Simulation summary

- rhombohedral Zr4LaS8 [R-3m]: DFT (r2SCAN) reflectance at 450 nm 40 %, reflectance at 550 nm 25 %, reflectance at 633 nm 17 %, reflectance at 650 nm 16 %
- cubic GaPtZr6 [Pm-3]: DFT (r2SCAN) reflectance at 450 nm 56 %, reflectance at 550 nm 70 %, reflectance at 633 nm 73 %, reflectance at 650 nm 72 %
- V4WFe5 [P4/mmm]: DFT (r2SCAN) reflectance at 450 nm 51 %, reflectance at 550 nm 47 %, reflectance at 633 nm 51 %, reflectance at 650 nm 53 %
- tetragonal SnGaIn [I4mm]: DFT (r2SCAN) reflectance at 450 nm 90 %, reflectance at 550 nm 88 %, reflectance at 633 nm 89 %, reflectance at 650 nm 89 %
- orthorhombic CoTaB2 [Pnma]: DFT (r2SCAN) reflectance at 450 nm 46 %, reflectance at 550 nm 48 %, reflectance at 633 nm 52 %, reflectance at 650 nm 53 %
- La2Co2Cl [P-6m2]: DFT (r2SCAN) reflectance at 450 nm 42 %, reflectance at 550 nm 47 %, reflectance at 633 nm 43 %, reflectance at 650 nm 40 %
- tetragonal Au2PtSc3 [P4/mmm]: DFT (r2SCAN) reflectance at 450 nm 22 %, reflectance at 550 nm 36 %, reflectance at 633 nm 55 %, reflectance at 650 nm 58 %
- hexagonal Sc2C [P6_3/mmc]: DFT (r2SCAN) reflectance at 450 nm 40 %, reflectance at 550 nm 41 %, reflectance at 633 nm 40 %, reflectance at 650 nm 40 %
- hexagonal InAuPr [P-62m]: DFT (r2SCAN) reflectance at 450 nm 52 %, reflectance at 550 nm 51 %, reflectance at 633 nm 56 %, reflectance at 650 nm 56 %
- La3Ni2Rh2Ge4 [Immm]: DFT (r2SCAN) reflectance at 450 nm 47 %, reflectance at 550 nm 43 %, reflectance at 633 nm 47 %, reflectance at 650 nm 49 %
- monoclinic Bi2CuPd8 [C2/m]: DFT (r2SCAN) reflectance at 450 nm 52 %, reflectance at 550 nm 58 %, reflectance at 633 nm 61 %, reflectance at 650 nm 61 %
- CaSc3Zn4 [P4/mmm]: DFT (r2SCAN) reflectance at 450 nm 46 %, reflectance at 550 nm 48 %, reflectance at 633 nm 48 %, reflectance at 650 nm 49 %
- V5Rh4Ir [P4/mmm]: DFT (r2SCAN) reflectance at 450 nm 65 %, reflectance at 550 nm 66 %, reflectance at 633 nm 65 %, reflectance at 650 nm 64 %
- cubic CuRhRuTa [F-43m]: DFT (r2SCAN) reflectance at 450 nm 57 %, reflectance at 550 nm 52 %, reflectance at 633 nm 50 %, reflectance at 650 nm 53 %
- monoclinic PdMg11Sr [C2/m]: DFT (r2SCAN) reflectance at 450 nm 77 %, reflectance at 550 nm 78 %, reflectance at 633 nm 78 %, reflectance at 650 nm 78 %
- tetragonal Sn3ZnPd4Y2 [P-4m2]: DFT (r2SCAN) reflectance at 450 nm 39 %, reflectance at 550 nm 46 %, reflectance at 633 nm 56 %, reflectance at 650 nm 59 %
- Sr3Rh4Si4 [Immm]: DFT (r2SCAN) reflectance at 450 nm 50 %, reflectance at 550 nm 55 %, reflectance at 633 nm 56 %, reflectance at 650 nm 56 %
- cubic VHfBa2S6 [Fm-3m]: DFT (r2SCAN) reflectance at 450 nm 31 %, reflectance at 550 nm 29 %, reflectance at 633 nm 27 %, reflectance at 650 nm 27 %
- orthorhombic GaMoSc [Imma]: DFT (r2SCAN) reflectance at 450 nm 53 %, reflectance at 550 nm 55 %, reflectance at 633 nm 53 %, reflectance at 650 nm 54 %
- tetragonal Pd4Mg3Si [I4/mmm]: DFT (r2SCAN) reflectance at 450 nm 33 %, reflectance at 550 nm 51 %, reflectance at 633 nm 69 %, reflectance at 650 nm 72 %
- orthorhombic Au2Cu3Pd3 [Pmmm]: DFT (r2SCAN) reflectance at 450 nm 53 %, reflectance at 550 nm 59 %, reflectance at 633 nm 63 %, reflectance at 650 nm 64 %
- orthorhombic NiYbGe2 [Immm]: DFT (r2SCAN) reflectance at 450 nm 45 %, reflectance at 550 nm 48 %, reflectance at 633 nm 51 %, reflectance at 650 nm 52 %
- monoclinic RuY2Ge [P2_1/m]: DFT (r2SCAN) reflectance at 450 nm 50 %, reflectance at 550 nm 51 %, reflectance at 633 nm 54 %, reflectance at 650 nm 55 %
- orthorhombic PtPd3Mn2 [Cmmm]: DFT (r2SCAN) reflectance at 450 nm 61 %, reflectance at 550 nm 59 %, reflectance at 633 nm 58 %, reflectance at 650 nm 58 %
- orthorhombic Al3Ni3Zr2Sc [Amm2]: DFT (r2SCAN) reflectance at 450 nm 54 %, reflectance at 550 nm 59 %, reflectance at 633 nm 59 %, reflectance at 650 nm 59 %
- Zr8C3Sb2N3 [P-3m1]: DFT (r2SCAN) reflectance at 450 nm 44 %, reflectance at 550 nm 57 %, reflectance at 633 nm 62 %, reflectance at 650 nm 62 %
- cubic MnCrV2 [F-43m]: DFT (r2SCAN) reflectance at 450 nm 60 %, reflectance at 550 nm 56 %, reflectance at 633 nm 54 %, reflectance at 650 nm 54 %
- Ca6MgZn [I4/mmm]: DFT (r2SCAN) reflectance at 450 nm 51 %, reflectance at 550 nm 65 %, reflectance at 633 nm 74 %, reflectance at 650 nm 76 %
- monoclinic Ti8C2N3 [C2/m]: DFT (r2SCAN) reflectance at 450 nm 46 %, reflectance at 550 nm 52 %, reflectance at 633 nm 53 %, reflectance at 650 nm 53 %
- hexagonal PtTmAs [P6_3/mmc]: DFT (r2SCAN) reflectance at 450 nm 41 %, reflectance at 550 nm 42 %, reflectance at 633 nm 48 %, reflectance at 650 nm 49 %
- Hf2Rh3Pt3 [Pmmm]: DFT (r2SCAN) reflectance at 450 nm 57 %, reflectance at 550 nm 47 %, reflectance at 633 nm 48 %, reflectance at 650 nm 48 %
- hexagonal NiMoP [P-62m]: DFT (r2SCAN) reflectance at 450 nm 48 %, reflectance at 550 nm 49 %, reflectance at 633 nm 49 %, reflectance at 650 nm 50 %